Simulation summary

Compound & Space group & System & Method & Result \\
\hline
PbAs2S4 & Pnma, no. 62 & at 6 gigapascals & PBE & longest As bond length in the first coordination shell 2.599 angstrom; (V − V0)/V0 -14.53 % \\
In2PAs & Cm, no. 8 & (001) in-plane biaxial strain of +0.8% & PBEsol & longest As bond length in the first coordination shell 2.649 angstrom; out-of-plane strain normal to (001) -0.502 % \\
Al3PAs2 & Imm2, no. 44 & - & PBE & longest As bond length in the first coordination shell 2.480 angstrom \\
Cs4GaVAs4 & I222 & - & PBEsol & longest As bond length in the first coordination shell 2.497 angstrom \\
In2GaPAs2 & Cm, no. 8 & uniaxial strain ε = -0.5% along [001] & PBEsol & longest As bond length in the first coordination shell 2.646 angstrom; mean strain normal to the load axis 0.134 % \\
AlGaPAs & Pmc21, no. 26 & at 1 gigapascals & PBEsol & longest As bond length in the first coordination shell 2.443 angstrom; (V − V0)/V0 -1.234 % \\
InGa2As3 & Imm2 & +0.5% biaxial strain in the (010) plane & PBEsol & longest As bond length in the first coordination shell 2.636 angstrom; out-of-plane strain normal to (010) -0.288 % \\
Co3Ni3P2As4 & Cm & -0.8% biaxial strain in the (010) plane & PBEsol & longest As bond length in the first coordination shell 2.467 angstrom; out-of-plane strain normal to (010) 0.857 % \\
Al2PAs & Cm & at 6 GPa & PBEsol & longest As bond length in the first coordination shell 2.404 angstrom; (V − V0)/V0 -6.372 % \\
GaAlAs2 & C222, no. 21 & (010) in-plane biaxial strain of +3% & PBE & longest As bond length in the first coordination shell 2.526 angstrom; out-of-plane strain normal to (010) -2.788 % \\
Mg3PAs & Pmm2, no. 25 & - & PBEsol & longest As bond length in the first coordination shell 2.702 angstrom \\
Cr2VAs2I2 & C2/m & +2.4% uniaxial strain along [001] & PBEsol & longest As bond length in the first coordination shell 2.497 angstrom; mean strain normal to the load axis -0.459 % \\
Ga4As3Bi & Pmm2 & -0.75% biaxial strain in the (001) plane & r2SCAN & longest As bond length in the first coordination shell 2.487 angstrom; out-of-plane strain normal to (001) 0.626 % \\
Ta2AsP & Imm2 & -2.25% biaxial strain in the (001) plane & PBE & longest As bond length in the first coordination shell 2.615 angstrom; out-of-plane strain normal to (001) 2.343 % \\
OsFeSb3As & Pm & -1.5% uniaxial strain along [010] & PBEsol & longest As bond length in the first coordination shell 2.786 angstrom; mean strain normal to the load axis 0.272 % \\
OsRuAs4 & P2/m, no. 10 & uniaxial strain ε = +1.5% along [001] & PBE & longest As bond length in the first coordination shell 2.532 angstrom; mean strain normal to the load axis -0.257 % \\
In2B2N3As & Cm, no. 8 & at 2.5 gigapascals & PBE & longest As bond length in the first coordination shell 2.140 angstrom; (V − V0)/V0 -2.075 % \\
ZnSnPAs & I212121, no. 24 & (001) in-plane biaxial strain of +2% & PBE & longest As bond length in the first coordination shell 2.650 angstrom; out-of-plane strain normal to (001) -1.899 % \\
Nb8AsP7 & C2 & +1.5% uniaxial strain along [100] & PBE & longest As bond length in the first coordination shell 2.601 angstrom; mean strain normal to the load axis -0.324 % \\
Ga3Al2AsSb4 & Cm, no. 8 & (001) in-plane biaxial strain of -1% & PBEsol & longest As bond length in the first coordination shell 2.514 angstrom; out-of-plane strain normal to (001) 0.794 % \\
RhCoAs & Pnma, no. 62 & - & PBE & longest As bond length in the first coordination shell 2.664 angstrom \\
In2GaAs3 & Imm2 & - & PBE & longest As bond length in the first coordination shell 2.671 angstrom \\
AsTaTe4 & Cmmm, no. 65 & at 0.5 gigapascals & PBE & longest As bond length in the first coordination shell 2.931 angstrom; (V − V0)/V0 -1.037 % \\
In4Ga4P5As3 & Cm, no. 8 & uniaxial strain ε = +1.6% along [010] & PBE & longest As bond length in the first coordination shell 2.636 angstrom; mean strain normal to the load axis -0.385 % \\